First-principles data

Task: estimate the HSE06 result for CdPtPd2 (space group P4/mmm).
Answer: C$_{13}$ 158.0 GPa, C$_{33}$ 185.9 GPa, C$_{44}$ 84.91 GPa, Hill-averaged Poisson ratio 0.385, longitudinal wave velocity of the polycrystalline aggregate 4.002 km s⁻¹ and transverse wave speed c$_T$ in a polycrystalline solid 1.729 km s⁻¹

Task: estimate the HISS result for Mn$_2$Li$_{14}$O$_9$ (space group P$\bar{3}$, No. 147) (under biaxial strain of +3% in the (0001) plane).
Answer: net magnetic moment μ 0.40 Bohr magnetons per atom